Computed values

Formula, Space group, Case, Method, dNN(Cl–P) at q = +1 [Å], dNN(Cl–Al) at q = 0 [Å], dNN(Cl–Al) at q = -1 [Å]
tetragonal ordered In₀.₅Al₀.₅P, P4̄m2, interstitial Cl atom, DD-RSH-CAM, 2.17, 2.14, 2.33